Simulation summary

* amorphous InGaZnO4, Zn atom (bonded to 4 O; 3.91 Å from the defect) at an O vacancy holding one H (charge +1; as H on metal; the missing O was bonded to 1 Ga and 2 Zn; nearest metals Ga at 1.7 Å, Zn at 2.2 Å, Zn at 2.3 Å, Ga at 3.2 Å and Ga at 3.4 Å): r2SCAN meta-GGA (remark: not checked against measurements; a learned potential made the glass; without the cell's charged background, about 0.2 eV higher per unit of positive charge; with the core hole its sign may differ) initial-state Zn 1s core-level binding energy shift relative to the Zn average in the defect-free film -0.37 eV, initial-state Zn 1s core-level shift (CLS) from the same atom's binding energy in the pristine structure 0.05 eV